crystal & symmetry & method & remark & result & observed \\
\hline
Ga$_{2}$Y & I4$_{1}$/amd & r²SCAN & - & bulk modulus 84 GPa & - \\
Bi$_{2}$GeO$_{5}$ & Cmc2$_{1}$ & HSE06 & - & theoretical band gap 3.8 eV & Bi2GeO5 (orthorhombic, Cmc21): optical gap = 3.35 eV (powder, nanostructure, from absorption edge near 370 nm, nanosheet microflowers, UV-vis diffuse reflectance) \\
orthorhombic Zr$_{3}$AlN(021)/tetragonal GeO$_{2}$(110) & - & r²SCAN+rVV10 & - & shortest distance across 1.84 Å; interface dipole -1.56 eV & - \\
hexagonal InN(10$\bar{1}$0)/orthorhombic InGaN$_{2}$(100) [wurtzite (11-20)], fit 3 & - & r²SCAN+rVV10 & - & work of separation 1.64 J/m²; shortest distance across 2.16 Å; interface dipole 0.145 eV & - \\
cubic AuZn(110)/zinc-blende AlSb(110) & - & r²SCAN+rVV10 & this method failed a lab check: work of separation & work of separation 1.27 J/m² & - \\
tetragonal MoSi$_{2}$(001)/cubic ZnS(110) & - & r²SCAN+rVV10 with HSE06 band edges & this method failed a lab check: a barrier's change between two metals on one substrate & electron barrier 1.36 eV; hole barrier 2.04 eV & - \\
hexagonal PbI$_{2}$(0001) [4H polytype] on top of trigonal InSiTe$_{3}$(0001) & - & r²SCAN+rVV10 with HSE06 band edges & - & valence offset (film less substrate) -1.06 eV; conduction offset (film less substrate) 0.265 eV & - \\
F-43m ZnS(110) on Fm-3m K2Se(111), fit 2 & - & r²SCAN+rVV10 & - & work of separation 0.180 J/m²; shortest distance across 3.15 Å; interface dipole 0.562 eV & - \\
amorphous BeZrO3 on 4H-SiC & - & dielectric-dependent PBE0 & a learned potential made the glass & theoretical insulator gap 6.05 eV & - \\
rutile IrO$_{2}$(100)/cubic BaZrO$_{3}$(100), fit 2 & - & r²SCAN+rVV10 & - & shortest distance across 1.93 Å; interface dipole 1.62 eV & - \\
cubic SrF$_{2}$(110) on top of cubic CaS(100) & - & r²SCAN+rVV10 with HSE06 band edges & - & valence offset (film less substrate) -5.25 eV; conduction offset (film less substrate) 0.424 eV & - \\
Ir$_{2}$Si/Si(111) contact & - & r²SCAN & - & interface energy 0.0502 J/m² & - \\
Fm-3m LiCl(100) on R-3m KLaO2(10-14) & - & r²SCAN+rVV10 & - & work of separation 0.718 J/m²; shortest distance across 1.92 Å; interface dipole 2.11 eV & - \\
Fm-3m RbF(100) on I4/mmm SrO2(001) & - & r²SCAN+rVV10 with HSE06 band edges & - & valence offset (film less substrate) -2.19 eV; conduction offset (film less substrate) 0.846 eV & - \\
bilayer with HfS$_{2}$ on top of WSeS & - & HSE06 with r²SCAN's spin-orbit shift & - & theoretical lower sheet's gap 1.90 eV; theoretical upper sheet's gap 2.01 eV & - \\
AlScYLaO$_{6}$ & P4$_{2}$/n & r²SCAN & - & density 5.62 g/cm³; energy above competing phases 54 meV/atom; cohesive energy 6.96 eV/atom & - \\